With r²SCAN+rVV10, we obtain for tetragonal Mg3ZrHg5 (I4mm, tetragonal) a density of 10.54 g/cm³, an energy above competing phases of 18 meV/atom, a cohesive energy of 1.90 eV/atom and a states at Fermi level of 0.38 per eV per atom.

Calculations on HgMnS2 (P-4m2) with r²SCAN+rVV10 yield an energy of formation of -0.64 eV per atom.

When CoTe2 (Pnnm) is measured, the formation enthalpy is -19.5 kcal/mol (measured at 603-723 K, corrected to 298 K with estimated heat capacity change, emf cell). With r²SCAN+rVV10, we obtain for rhombohedral cobalt ditelluride (R-3m, rhombohedral) an energy of formation of -0.14 eV per atom.

With r²SCAN+rVV10, we obtain for NaNbSe2 (P63/mmc) an energy of formation of -1.19 eV per atom.

Calculations on Cs3BiS4 (R3c) (temperature: 300) with Boltzmann equation in PET-MAD, on a structure that the potential relaxed and DFT didn't yield a mean lattice thermal conductivity at 300 K by the Boltzmann equation in a learned potential of 0.30 W/(m K), a lattice thermal conductivity in its best direction at 300 K by the Boltzmann equation in a learned potential of 0.31 W/(m K), a lattice thermal conductivity in its worst direction at 300 K by the Boltzmann equation in a learned potential of 0.27 W/(m K), a ratio of the best direction's lattice thermal conductivity to the worst's at 300 K by the Boltzmann equation in a learned potential of 1.12, a mean lattice thermal conductivity with one isotope of each element at 300 K by the Boltzmann equation in a learned potential of 0.30 W/(m K) and a mean width of the phonons, as a share of their frequency, at 300 K by the Boltzmann equation in a learned potential of 6.9 %.

Calculations on tetragonal Na2BaMgP (P4/nmm, tetragonal) with r²SCAN+rVV10 yield a share of sunlight that a flat surface absorbs of 44 %, a plasmonic quality −ε1/ε2 at 633 nm of 1.36, a reflectance at 633 nm of 53 %, a transmittance of daylight through a film 10 nm thick of 78 % and a contrast of the reflectance between polarisations at 633 nm of 38 points.

Calculations on rhombohedral RbBiTe2 (R-3m, rhombohedral) with r²SCAN yield an energy of formation of -0.73 eV per atom.

Calculations on tetragonal PdPt4Cd4 (I4/mmm, tetragonal) with linear response in PBEsol yield an electron-phonon coupling λ of 0.17.

Calculations on rhombohedral NaSn2Bi2 (R-3m, rhombohedral) with linear response in PBEsol yield an electron-phonon coupling λ of 0.91.

With rev-vdW-DF2, we obtain for orthorhombic TaWTe4 (Pmn21, orthorhombic) a density of 9.33 g/cm³, an energy above competing phases of 4 meV/atom and a states at Fermi level of 0.40 per eV per atom.

With r²SCAN, we obtain for LiNi3N (Pm-3m) a largest atomic moment of 0.44 μB, a magnetisation of 0.32 T, a size of the spin polarisation at Fermi level of 52 % and a lead of parallel spins over the best other order of 18 meV per magnetic atom.

Calculations on KAuBr2 (I4/mcm) with r²SCAN+rVV10 yield a volume of 30.8 Å³ per atom.

Calculations on tetragonal YBiTe (P4/nmm, tetragonal) (wavelength: 633, thickness: 10) with PBE, for the best-conducting or the mean polarisation yield an energy of the lowest plasmon for the best-conducting or the mean polarisation of 15.29 eV.

Calculations on rhombohedral K7SbS6 (R3, rhombohedral) with r²SCAN yield a net moment of 0.00 μB per atom.

With HSE, we obtain for rhombohedral scandium chloride (R-3, rhombohedral) a calculated least direct gap of 5.37 eV.

Calculations on orthorhombic KBaNb2N4 (Pmma, orthorhombic) with a learned potential, harmonic, on a structure that the potential relaxed and DFT didn't yield a lowest optical phonon at Γ (negative if imaginary) by a learned potential of -96 cm⁻¹, a highest phonon at Γ without the LO shift by a learned potential of 925 cm⁻¹, a lowest phonon among the waves that double the cell (negative if imaginary) by a learned potential of -81 cm⁻¹, a most imaginary phonon (negative, or 0 if there is none) by a learned potential of -96 cm⁻¹ and a top of the phonon spectrum by a learned potential of 926 cm⁻¹.

Calculations on hexagonal Sc2ReC2N (P63/mmc, hexagonal) with r²SCAN yield a volume of 10.9 Å³ per atom.

Calculations on antiferroelectric orthorhombic lead hafnate with r²SCAN, averaged at 300 K yield a mean hole mass of 0.85 mₑ.

With r²SCAN+rVV10, we obtain for monoclinic KIBr2Cl2 (P21/m, monoclinic) a calculated least direct gap of 2.12 eV.

With r²SCAN+rVV10, we obtain for tetragonal Ba2H2ICl (P4mm, tetragonal) a hydrostatic piezoelectric coefficient of 14.3 pC/N, a least principal strain coefficient in a field along the polar axis of -2.8 pC/N, a largest piezoelectric shear coefficient of 18.4 pC/N and a largest coupling of a shear thickness vibration of 3.6 %.

When LiBi (P4/mmm) is measured, the superconducting temperature is 2.47 K (α, L1_0). With isotropic Eliashberg theory in PBEsol, we obtain for α-LiBi a superconducting temperature by isotropic Eliashberg theory of 1.1 K.

Calculations on orthorhombic LiPdH (Pmm2, orthorhombic) with r²SCAN yield an energy of formation of -0.38 eV per atom.

Calculations on hexagonal Li2RhPt (P-6m2, hexagonal) with r²SCAN+rVV10 yield a spin polarisation of the current, negative for the minority spin of 8 %, a root-mean-square Fermi velocity of 7.51 10⁵ m/s, a lowest plasma frequency of any direction of 1.13 eV, a resistivity times mean free path of 9.0 10⁻¹⁶ Ω m², a resistivity times mean free path, along the best axis of 6.1 10⁻¹⁶ Ω m² and a resistivity times mean free path, along the worst axis of 170.5 10⁻¹⁶ Ω m².

Calculations on cubic TaSi (P213, cubic) with r²SCAN yield a volume of 15.8 Å³ per atom.